Relaxed structures from a DFT study of O3 adsorbed on bare amorphous HfO2

They can include metastable forms and reference structures, such as a clean host or a free molecule. Learned potentials proposed many of the starting structures, and made any amorphous part.

A slab (H6Hf28O62), relaxed in r2SCAN+rVV10 with the first 49 atoms held:
96
Lattice="11.0452 0 0 -0.3012 10.8186 0 0 0 28" pbc="T T F"
H 3.936 6.808 5
O 4.146 7.473 5.655
H 0.503 1.544 6.021
H 2.618 3.776 6.006
O 1.034 0.885 6.479
O 1.971 3.436 6.627
H 6.892 8.544 6.691
O 1.544 9.102 6.869
O 9.528 8.735 7.066
Hf 3.057 7.979 7.209
H 4.377 10.627 7.22
O 2.018 6.307 7.3
O 4.565 9.685 7.311
O 6.901 8.257 7.61
Hf -0.088 9.996 7.559
O 10.165 4.413 7.75
Hf 2.333 1.742 7.914
O 4.261 1.958 7.916
Hf 1.026 4.792 7.981
H 6.879 6.044 7.958
O 9.872 0.572 8.287
O 6.962 5.309 8.578
O 7.571 2.533 8.751
Hf 8.725 8.243 8.782
O 1.72 0.124 8.932
Hf 5.617 9.168 9.042
O 1.548 3.061 9.13
Hf 8.717 4.309 9.109
O 3.958 7.954 9.117
Hf 5.618 2.347 9.356
O 9.403 6.454 9.389
O 10.53 9.066 9.431
O 5.564 0.263 9.567
Hf 8.797 1.012 9.78
O 7.66 9.826 9.836
O 0.983 5.385 9.872
O 5.046 4.194 9.951
O 6.887 7.56 9.973
O 9.74 2.813 10.215
Hf 6.206 5.764 10.69
O 1.466 8.172 10.661
Hf 0.733 10.249 10.7
Hf -0.152 6.857 10.828
Hf 0.517 3.438 10.92
O 7.726 4.499 10.956
O 4.279 2.079 11.061
O 6.846 1.814 11.203
Hf 3.387 7.977 11.179
O 5.192 9.052 11.168
O 9.951 0.197 11.286
O 4.164 6.132 11.33
O 1.003 1.498 11.379
O 10.313 5.049 11.608
O 2.812 10.183 11.552
Hf 5.133 0.295 11.65
Hf 3.999 3.958 11.744
O 9.408 8.091 11.824
Hf 7.38 8.72 11.751
O 2.028 4.131 12.162
O 6.762 6.891 12.415
Hf 7.456 3.115 12.625
O 5.758 4.424 12.646
O 6.664 10.449 12.587
O 0.464 9.934 12.724
O 0.463 6.852 12.941
Hf 10.765 1.052 13.031
O -0.05 3.134 13.195
O 3.054 8.12 13.244
O 8.763 1.667 13.395
O 4.415 0.277 13.534
O 3.807 2.902 13.558
Hf 10.383 5.159 13.601
O 8.39 4.709 13.686
Hf 10.25 8.55 13.786
Hf 2.278 10.078 13.772
O 7.924 8.669 13.935
Hf 1.93 3.309 14.034
O 1.571 1.25 14.129
O 6.303 2.465 14.185
Hf 7.562 6.523 14.204
Hf 7.678 10.776 14.263
O 3.405 5.25 14.385
O 9.693 10.452 14.426
Hf 2.08 6.818 14.48
O 9.559 6.784 14.66
Hf 5.078 4.199 14.773
O 0.923 4.968 14.843
O 0.992 8.624 14.81
Hf 5.023 1.145 15.254
O 6.263 5.714 15.352
O 6.68 0.185 15.696
O 3.197 10.479 15.679
O 4.526 2.858 16.128
O 2.938 7.337 16.249
O 2.463 8.527 16.986
O 3.329 9.439 17.002

A slab (H6Hf28O62), relaxed in r2SCAN+rVV10 with the first 49 atoms held:
96
Lattice="11.0452 0 0 -0.3012 10.8186 0 0 0 28" pbc="T T F"
H 3.936 6.808 5
O 4.146 7.473 5.655
H 0.503 1.544 6.021
H 2.618 3.776 6.006
O 1.034 0.885 6.479
O 1.971 3.436 6.627
H 6.892 8.544 6.691
O 1.544 9.102 6.869
O 9.528 8.735 7.066
Hf 3.057 7.979 7.209
H 4.377 10.627 7.22
O 2.018 6.307 7.3
O 4.565 9.685 7.311
O 6.901 8.257 7.61
Hf -0.088 9.996 7.559
O 10.165 4.413 7.75
Hf 2.333 1.742 7.914
O 4.261 1.958 7.916
Hf 1.026 4.792 7.981
H 6.879 6.044 7.958
O 9.872 0.572 8.287
O 6.962 5.309 8.578
O 7.571 2.533 8.751
Hf 8.725 8.243 8.782
O 1.72 0.124 8.932
Hf 5.617 9.168 9.042
O 1.548 3.061 9.13
Hf 8.717 4.309 9.109
O 3.958 7.954 9.117
Hf 5.618 2.347 9.356
O 9.403 6.454 9.389
O 10.53 9.066 9.431
O 5.564 0.263 9.567
Hf 8.797 1.012 9.78
O 7.66 9.826 9.836
O 0.983 5.385 9.872
O 5.046 4.194 9.951
O 6.887 7.56 9.973
O 9.74 2.813 10.215
Hf 6.206 5.764 10.69
O 1.466 8.172 10.661
Hf 0.733 10.249 10.7
Hf -0.152 6.857 10.828
Hf 0.517 3.438 10.92
O 7.726 4.499 10.956
O 4.279 2.079 11.061
O 6.846 1.814 11.203
Hf 3.387 7.977 11.179
O 5.192 9.052 11.168
O 9.954 0.187 11.286
O 4.154 6.128 11.334
O 1.002 1.498 11.384
O 2.825 10.19 11.512
Hf 5.114 0.286 11.636
O 10.301 5.054 11.599
Hf 3.985 3.964 11.726
O 9.416 8.085 11.842
Hf 7.376 8.72 11.753
O 2.012 4.163 12.171
O 6.751 6.891 12.417
Hf 7.421 3.094 12.644
O 5.736 4.423 12.642
O 6.662 10.442 12.58
O 0.472 9.923 12.759
O 0.481 6.829 12.939
Hf 10.746 1.036 13.028
O -0.074 3.126 13.173
O 3.029 8.128 13.241
O 8.753 1.659 13.404
O 4.435 0.299 13.514
O 3.771 2.959 13.551
Hf 10.34 5.136 13.585
O 8.359 4.697 13.696
Hf 10.233 8.561 13.797
O 7.914 8.664 13.939
Hf 2.313 10.139 13.862
Hf 1.893 3.311 14.035
O 1.546 1.268 14.129
O 6.282 2.446 14.195
Hf 7.534 6.514 14.209
Hf 7.641 10.776 14.271
Hf 2.009 6.817 14.401
O 9.669 10.445 14.437
O 3.386 5.283 14.512
O 9.541 6.774 14.638
Hf 5.074 4.136 14.789
O 0.876 4.95 14.823
O 0.983 8.556 14.882
Hf 4.925 1.03 15.332
O 6.237 5.693 15.358
O 6.634 0.109 15.702
O 3.099 10.558 15.673
O 3.627 7.894 15.925
O 4.495 2.815 16.137
O 2.038 6.687 16.708
O 3.085 7.41 16.976
